Si28B6P4O75 model of BPSG with three B and two P for every 14 Si, reaction Si-O + H2S → Si-SH + H-O of one molecule with one Si-O bond, single site chosen for low TS energy, bond length: 1.66 Å, attacked Si coordination: 4 O, leaving O coordination: 1 P + 1 Si, bond angle at that O: 123°; r2SCAN on r2SCAN+rVV10 geometries (remark: not checked against measurements; the glass is a bond-switching model; other bonds change too; includes a lasting rearrangement of the glass); E(pre-reaction complex) − E(empty glass) − E(free molecule) 0.11 eV
a-In-Zn-O (cation ratio In:Zn = 2:1), Zn atom (bonded to 4 O; 3.11 Å from the defect) at an O vacancy (charge 0; the missing O was bonded to 3 In; nearest metals In at 1.6 Å, In at 2.0 Å, In at 2.4 Å, Zn at 3.1 Å and In at 3.5 Å); r2SCAN (remark: such values missed their lab check; a learned potential made the glass; the sign means little, as η is near 1); ⁶⁷Zn NMR quadrupolar coupling parameter C_Q 17.1 MHz; quadrupolar asymmetry parameter ηQ 0.93
cubic diamond (C), S on a lattice site neighboring S on a lattice site (S_C–S_C), charge 0, atom: C with 3 C at 1.48 to 1.54 Å and 1 S at 1.72 Å, 1.7 Å from the defect; HSE06 ΔSCF on r2SCAN geometries (remark: such values missed their lab check; one k-point can split like atoms by about 0.3 eV); C 1s binding energy shift with respect to the pristine bulk -1.07 eV
amorphous In-Ga oxide (In:Ga = 1:1), O atom (neighbours Ga at 1.82 Å (which has 4 O), Ga at 2.08 Å (4 O), In at 2.15 Å (6 O), In at 2.27 Å (6 O); 2.36 Å from the defect) at an O vacancy (charge 0; the missing O was bonded to 1 In and 2 Ga; nearest metals In at 1.5 Å, Ga at 1.8 Å, Ga at 2.5 Å, Ga at 3.0 Å and Ga at 3.6 Å); HSE06 on r2SCAN geometries (remark: such values missed their lab check; a learned potential made the glass); ¹⁷O quadrupolar coupling constant C_Q -3.35 MHz; quadrupolar asymmetry parameter ηQ 0.10